Simulation summary

r2SCAN+rVV10 gives a free-standing (111) slab of polar orthorhombic (Pca21) HfO2 with 3 cation layers (polar axis c, with 1 × (OH⁻ added on the positive face and H⁺ added on the negative face) per 45 Å² cell) (remark: not checked against measurements) a surface stress fxx (x along the 7.11 Å cell edge, tensile > 0) of 5.45 N/m, an in-plane surface stress normal to the 7.11 Å lattice vector (positive = tensile) of 3.01 N/m and a magnitude of the shear component of the surface stress along the 7.11 Å axis of 0.11 N/m.